When CaAuAgIn in F-43m is calculated with GGA-PBEsol, the average DOS within approximately ±0.2 eV of the Fermi level is 0.402 states/eV per atom, the average v_F is 8.746 10⁵ m/s, the Hill shear modulus is 20.96 GPa, the Hill-averaged Young's modulus is 57.33 GPa, the second-order elastic constant C11 is 87.55 GPa and the second-order elastic constant C12 is 64.53 GPa.
When NiB2 in Pmmn, No. 59 is calculated with GGA-PBEsol, the average DOS within approximately ±0.2 eV of the Fermi level is 0.357 states/eV per atom.
We ran DFT-LDA on La2PtS in R-3m, No. 166 and found that its average DOS within approximately ±0.2 eV of the Fermi level is 0.727 states/eV per atom and its average v_F is 2.761 10⁵ m/s.
We ran r2SCAN+rVV10 on CdB in R-3m, No. 166 (at the lattice parameters of MgB) and found that its average DOS within approximately ±0.2 eV of the Fermi level is 0.234 states/eV per atom, its average v_F is 10.02 10⁵ m/s, its direction-averaged Drude plasma frequency is 8.258 eV, its in-plane Drude plasma frequency is 8.379 eV, its ħω_p,c is 8.011 eV and its direction-averaged ρλ is 9.428 10⁻¹⁶ Ω m².
We ran r2SCAN+rVV10 on HfTiNi6 in P-6m2, No. 187 (remark: doubtful: the average over energy may be far from the value at the Fermi level itself, and can even change the other way) and found that its average DOS within approximately ±0.2 eV of the Fermi level is 0.277 states/eV per atom.
When MnAgZnIn in P4mm, No. 99 (-2.25% [110] uniaxial strain) is calculated with r2SCAN+SOC, the average DOS within approximately ±0.2 eV of the Fermi level is 0.405 states/eV per atom, the largest on-site spin moment is 3.695 Bohr magnetons and the largest single-atom μ_orb (magnitude) is 0.006 Bohr magnetons.
When WMoIrAl in Pmmm, No. 47 is calculated with GGA-PBEsol, the average DOS within approximately ±0.2 eV of the Fermi level is 0.477 states/eV per atom, the Hill shear modulus is 107.6 GPa, the Hill-averaged Young's modulus is 284.8 GPa, the direction-averaged Drude plasma frequency is 4.681 eV, the direction-averaged ρλ is 11.97 10⁻¹⁶ Ω m² and the Poisson's ratio from the Hill-averaged bulk and shear moduli is 0.323.
When Ru3Rh in Pmm2, No. 25 is calculated with DFT-LDA, the average DOS within approximately ±0.2 eV of the Fermi level is 0.848 states/eV per atom and the average v_F is 5.299 10⁵ m/s.
We ran HSE06 hybrid DFT on CuSn2 in R-3m (on the lattice of AuSn2) and found that its average DOS within approximately ±0.2 eV of the Fermi level is 0.457 states/eV per atom.
We ran r2SCAN+rVV10 on PdNiGe in P4/nmm and found that its average DOS within approximately ±0.2 eV of the Fermi level is 0.158 states/eV per atom.
We ran DFT-LDA on Mg3Sc2Ru in P4/mmm, No. 123 and found that its average DOS within approximately ±0.2 eV of the Fermi level is 0.451 states/eV per atom.
We ran GGA-PBEsol on CaPdGa6 in P4/mmm, No. 123 and found that its average DOS within approximately ±0.2 eV of the Fermi level is 0.260 states/eV per atom.
When PtPd2Cd in P4/mmm is calculated with GGA-PBEsol, the average DOS within approximately ±0.2 eV of the Fermi level is 0.887 states/eV per atom, the Hill shear modulus is 46.87 GPa, the Hill-averaged Young's modulus is 129.7 GPa, the second-order elastic constant C11 is 226.0 GPa, the second-order elastic constant C12 is 156.3 GPa and the second-order elastic constant C13 is 174.4 GPa.
We ran GGA-PBEsol on alpha-titanium in P6_3/mmc, No. 194 (ε = +1% along [11-20], all other strain components zero) and found that its average DOS within approximately ±0.2 eV of the Fermi level is 1.141 states/eV per atom, its average v_F is 2.673 10⁵ m/s, its strain energy is 1.048 meV atom⁻¹ and its uniaxial stress (tension positive) is 1.833 GPa.
We ran DFT-LDA on La2PdZnAs2O2 in P-4m2, No. 115 (-0.8% [100] uniaxial strain) and found that its average DOS within approximately ±0.2 eV of the Fermi level is 0.460 states/eV per atom.
When Au2In3Sn in R3m, No. 160 is calculated with r2SCAN meta-GGA, the average DOS within approximately ±0.2 eV of the Fermi level is 0.345 states/eV per atom, the direction-averaged Drude plasma frequency is 6.620 eV, the in-plane Drude plasma frequency is 6.584 eV, the ħω_p,c is 6.691 eV, the direction-averaged ρλ is 12.74 10⁻¹⁶ Ω m² and the in-plane ρλ product is 12.85 10⁻¹⁶ Ω m².
We ran GGA-PBEsol on BaCuGe2 in R-3m, No. 166 (remark: doubtful: the average over energy may be far from the value at the Fermi level itself, and can even change the other way) and found that its average DOS within approximately ±0.2 eV of the Fermi level is 0.340 states/eV per atom.
When CoNi2Ga3 in P4/mmm, No. 123 (under 6 GPa pressure) is calculated with DFT-LDA, the average DOS within approximately ±0.2 eV of the Fermi level is 0.534 states/eV per atom.
When MnFeNiGa in F-43m, No. 216 is calculated with r2SCAN meta-GGA, the average DOS within approximately ±0.2 eV of the Fermi level is 0.568 states/eV per atom, the average v_F is 2.103 10⁵ m/s, the spin polarization P close to the Fermi level is 64.75 % and the largest on-site spin moment is 3.185 Bohr magnetons.
We ran r2SCAN meta-GGA on titanium(III) nitride in P-6m2, No. 187 and found that its average DOS within approximately ±0.2 eV of the Fermi level is 0.440 states/eV per atom, its average v_F is 2.944 10⁵ m/s, its spin polarization P close to the Fermi level is 39.51 % and its largest on-site spin moment is 0.531 Bohr magnetons.
When MgLaNiSi2 in I-4m2, No. 119 is calculated with r2SCAN+rVV10, the average DOS within approximately ±0.2 eV of the Fermi level is 0.290 states/eV per atom.
We ran GGA-PBEsol on Cd4SnSe5 in I4/mmm, No. 139 and found that its average DOS within approximately ±0.2 eV of the Fermi level is 0.192 states/eV per atom.
We ran WC on HfTa3C4 in Pm-3m, No. 221 and found that its average DOS within approximately ±0.2 eV of the Fermi level is 0.280 states/eV per atom.
When HfTiInAl in P4mm, No. 99 is calculated with TM, the average DOS within approximately ±0.2 eV of the Fermi level is 0.822 states/eV per atom and the average v_F is 3.221 10⁵ m/s.